| Compound | Space group | Case | Theory | a [Å] | Length of lattice vector c [Å] | Density ρ [g/cm3] | Nearest-neighbor distance averaged over all atoms [Å] | Minimum first-shell distance around Zn [Å] | Maximum first-shell bond length around zinc [Å] | experiment |
|---|---|---|---|---|---|---|---|---|---|---|
| wurtzite ZnO | P63mc | -0.75% biaxial strain in the (0001) plane | PBEsol | 3.207 | 5.255 | 5.774 | 1.965 | 1.965 | 1.971 | unstrained ZnO (P63mc): a = 3.25, c = 5.2 Å; unstrained ZnO (zincite, P63mc): density = 5.67 g/cm³ |